In5P4Sb (space group Imm2)
functional: mTASK
electron effective mass: 0.09 m₀

Al2Se5 (space group C2/m)
functional: HSE06+D3(BJ)
calculated largest gap near EF: 2.052 eV
calculated energy separation between the highest filled and lowest empty states: 2.052 eV

Cd3SSe2 (space group Cc), As substituting for S, 1 in 6
functional: DD-PBE0
calculated energy separation between the highest filled and lowest empty states: 0.552 eV
total magnetization of the cell: 1 μ_B
maximum spin magnetic moment on a single atom: 0.353 μ_B

La2ScInO6 (space group P21/c)
functional: GW (G0W0@HSE06)
calculated largest gap near EF: 5.805 eV
calculated energy separation between the highest filled and lowest empty states: 5.805 eV

Rh3GeBi2 (space group Cm), Pb substituting for Bi, 1 in 12
functional: GGA-PBEsol
substitutional energy: 0.2 eV

Zr3N4 (space group R-3m), (11-20) facet, 6.8 Å film
functional: GGA-PBEsol
surface formation energy: 2.1 J/m2

CsKNaP (space group P-3m1), (10-10) surface, 13.5 Å film
functional: GGA-PBEsol
remark: doubtful: the gap is so narrow that the bands may be crossed or inverted
calculated Eg: 0.1 eV

SnPtS2Se2 (space group C2/m)
functional: rSCAN
remark: doubtful: it includes the strain energy of another functional's geometry
E_f: -0.5 eV/atom

TiNbAl3Pt3 (space group Pmm2)
functional: r²SCAN
shear sound speed (polycrystalline): 2.694 km/s
elastic Debye temperature θD: 359.6 K

Sr2Cu3InGe4 (space group P-4m2), Hg substituting for In, 1 in 4
functional: HSE
electronic DOS in a window of about ±0.4 eV centered on the Fermi energy: 0.283 states/eV per atom

Rb2Pt3S4 (space group Fmmm), neutral S interstitial, 36-atom cell, from the pure elements
functional: r²SCAN+D3(BJ)
defect formation energy: 0.5 eV

γ-Nb4N3, Re substituting for Nb (5-fold site), 1 in 20
functional: MS-B86bl
electronic DOS in a window of about ±0.4 eV centered on the Fermi energy: 0.370 states/eV per atom

Zr3GaO (space group Cmcm), neutral Ga-on-Zr antisite (15-fold site), 30-atom cell
functional: BEEF-vdW
electronic DOS in a window of about ±0.4 eV centered on the Fermi energy: 0.599 states/eV per atom

YAgAl4Ge2 (space group R-3m), (11-20) facet, 8.4 Å film
functional: HISS
E_vac − EF: 4.2 eV

Cd4Se3Te (space group R3m), (11-20) facet, 8.7 Å film
functional: HISS
calculated minimum vertical band gap: 2.439 eV

TiSi3O8 (space group P3), neutral vacancy on the O sublattice (site 4 of 4), 36-atom cell
functional: HSE
average outward breathing displacement of the defect's nearest neighbours: -0.334 Å
maximum displacement of a host atom from its unrelaxed position: 0.392 Å

CeO (space group Fm-3m), neutral interstitial H atom, 32-atom cell, Ce-rich
functional: SevenNet-l3i5 (machine-learned potential)
defect formation energy: 0.4 eV

GeC (space group P-6m2), (11-20) facet, 8.0 Å film
functional: HISS
calculated Eg: 0.0 eV

Ti4SnN2O (space group P-6m2), (11-20) facet, 7.6 Å film
functional: HISS
remark: doubtful: it includes the strain energy of another functional's geometry
surface formation energy: 1.7 J/m2

half-Heusler MgPdSb (space group F-43m), (110) surface, 11.1 Å film
functional: HISS
remark: doubtful: it includes the strain energy of another functional's geometry
surface formation energy: 0.9 J/m2

Mg2CdZn2Se5 (space group I-4m2), (100) facet, 4.1 Å film
functional: r²SCAN+D4
electron affinity (EA): 3.3 eV

ZnInGaSnN4 (space group Pm)
functional: MACE-MPA-0 (machine-learned potential)
cell volume per atom: 14 A^3/atom

Sc2PtSn (space group P4/mmm)
functional: GGA-PBEsol
remark: without LO-TO splitting
highest Γ-point phonon frequency: 245 1/cm

Sn3PtSSe7 (space group P1), Te substituting for Se (site 7 of 7), 1 in 14
functional: SCAN0
remark: doubtful
calculated largest gap near EF: 1.473 eV
calculated energy separation between the highest filled and lowest empty states: 1.473 eV